RuAl (CsCl prototype), Σ5 (210)[001] symmetric tilt GB, Si on Ru site, solute at the Ru site with the most free volume, 1 atom per 1.19 nm²
functional: r2SCAN meta-GGA
remark: not checked against measurements
ΔE<sub>seg</sub> from a substitutional site in bulk RuAl (negative = attractive): -2.33 eV